First-principles data

Task: estimate the r2SCAN+rVV10 result for the etch step (*O)3Si(CH3) + HF(g) + NH3(g) → (*O)2SiF(CH3) + *OH + NH3(g) (HF breaking the Si-O back bond, with NH3 as the proton's relay) on amorphous SiO$_{2}$ with 4.1 × 10¹⁴ Si-CH$_{3}$ groups/cm² (at the Si that starts bonded to O at 1.61, O at 1.64, O at 1.66 and C at 1.84 Å, whose 1.66 Å bond breaks, 1.45 nm² cell) (remark: not checked against measurements; one patch of a glass that a learned potential made; one site of one small amorphous model).
Answer: total binding energy of the two coadsorbed reactants relative to the free molecules and surface (negative if bound) -1.23 eV and ΔE$_{r}$ for the most favorable site identified (isolated reactants → isolated products) -1.87 eV